Simulation summary

At the PET-OMat-S (machine-learned potential) level, La₆NiSn₂ in Fm3̄m shows a bulk elastic modulus of 36 GPa.
According to PBEsol, P₂Ru₂Sc in I4/mmm has a bulk elastic modulus of 203 GPa.
According to SevenNet-l3i5 (machine-learned potential), HgMgSSe₃Zn₂ in Cm has a bulk elastic modulus of 51 GPa.
At the PBEsol level, LaAuSi in P63/mmc shows a bulk elastic modulus of 97 GPa.